Simulation summary

With r2SCAN, we obtain for a carbon interstitial (C_i) in Al8SbAs7 (No. 216) (ordered alloy) (remark: the spin is unsure; a lower state may be missing) an on-site magnetic moment of C in the -1 charge state, integrated over the PAW sphere of 0.06 μ_B.